Computed values

[RPBE on r2SCAN geometries] trinickel silicide [Pm-3m], Ag solute, rich limits set by the pure elements or spontaneous vacancies, ignoring other compounds (remark: the same calculation in r2SCAN missed its lab check; this route is in doubt): Q (V_Ni mechanism, equilibrium, Ni-rich, from the most stable site) = 2.50 eV, equilibrium activation energy Q for diffusion via Ni vacancies in the Si-rich limit, measured from its lowest-energy site = 1.61 eV
[RPBE on r2SCAN geometries] dinickel silicide [Pnma], Ge solute, rich limits set by the pure elements or spontaneous vacancies, ignoring other compounds (remark: the same calculation in r2SCAN missed its lab check): Q (V_Ni mechanism, equilibrium, Ni-rich, from the most stable site) = 5.07 eV, equilibrium activation energy Q for diffusion via Ni vacancies in the Si-rich limit, measured from its lowest-energy site = 1.98 eV
[PBEsol on r2SCAN geometries] Ni2Al3 [P-3m1], dissolved Na, rich limits set by the pure elements or spontaneous vacancies, ignoring other compounds (remark: the same calculation in r2SCAN missed its lab check; this route is in doubt): Q (V_Ni mechanism, equilibrium, Ni-rich, from the most stable site) = 5.50 eV, equilibrium activation energy Q for diffusion via Al vacancies in the Ni-rich limit, measured from its lowest-energy site = 2.69 eV, equilibrium activation energy Q for diffusion via Ni vacancies in the Al-rich limit, measured from its lowest-energy site = 1.86 eV, Q (V_Al mechanism, equilibrium, Al-rich, from the most stable site) = 4.23 eV